Task: estimate the DFT (r2SCAN) result for ThRhSi3 (I4mm).
Answer: net moment 0.0 μB/atom

Task: estimate the r2SCAN, for the best-conducting or the mean polarisation result for TaMoSe₄ (#187).
Answer: photon energy at which transitions between bands give an ε2 of 1 for the best-conducting or the mean polarisation 0.78 eV and energy of the lowest plasmon for the best-conducting or the mean polarisation 0.60 eV

Q: What does r2SCAN+rVV10 give for CuGa₂AsTe₂ (#119)?
A: The bulk modulus is 63 GPa.

Task: estimate the DFT (r2SCAN) result for Y2MgS3 (P-3m1).
Answer: resistivity at 300 K of a square wire 8 nm wide in r2SCAN, with any correction for spin-orbit coupling 54.7 μΩ cm, Drude lifetime of the electrons at 300 K in r2SCAN, with any correction for spin-orbit coupling 7.2 fs, phonon-limited resistivity at 77 K by Ziman's formula 9.06 μΩ cm, plasma energy in r2SCAN, with any correction for spin-orbit coupling 3.52 eV, rise of the phonon-limited resistivity with temperature at 300 K in r2SCAN, with any correction for spin-orbit coupling 0.361 % per K and ratio of the highest to the lowest resistivity by direction in r2SCAN, with any correction for spin-orbit coupling 13.35

Q: What does DFT (r2SCAN) give for perovskite lanthanum yttriate?
A: The density is 6.00 g/cm³, the energy above competing phases is 16 meV/atom and the cohesive energy is 7.08 eV/atom.

Task: estimate the DFT (r2SCAN) result for the (011̄5) surface plane of HgZnTeS (#160).
Answer: surface energy 0.3 J/m2

Task: estimate the r2SCAN+DMFT at 600 K with a fixed double counting result for Mn3Co4Si (I4/mmm).
Answer: resistivity's change with a tenth of the assumed scattering rate 6 %, paramagnet's power factor at 600 K by DMFT 0.7 μW/(cm K²) and paramagnet's electronic thermal conductivity at 600 K by DMFT 9.1 W/(m K)

Q: What does DFT (r2SCAN) give for La(CN2)F (Cmcm)?
A: The lattice thermal conductivity in its best direction at 300 K by the Boltzmann equation in r2SCAN is 3.21 W/(m K).

Q: What does Boltzmann equation in r2SCAN+rVV10 give for Rb2SiAs2 (Ibam)?
A: The share of the lattice thermal conductivity that is tunnelling between modes at 300 K by the Boltzmann equation in r2SCAN is 6.96 %, the ratio of the best direction's lattice thermal conductivity to the worst's at 300 K by the Boltzmann equation in r2SCAN is 3.24, the lattice thermal conductivity in its worst direction at 300 K by the Boltzmann equation in r2SCAN is 0.80 W/(m K), the mean width of the phonons, as a share of their frequency, at 300 K by the Boltzmann equation in r2SCAN is 2.59 % and the mean lattice thermal conductivity at 300 K by the Boltzmann equation in r2SCAN is 1.46 W/(m K).

Task: estimate the r2SCAN+rVV10 result for SbAs₃Se₆ (#2).
Answer: shear modulus 13 GPa and Young's modulus 33 GPa

Q: What does hybrid DFT (HSE06) give for dreyerite (bismuth vanadium tetraoxide)?
A: The net moment is 0.0 μB/atom.

Task: estimate the DFT (r2SCAN) result for Al₄V₂O₉ (#165).
Answer: largest atomic moment 1.52 μB, magnetisation 0.00 T and lead of parallel spins over the best other order -2 meV per magnetic atom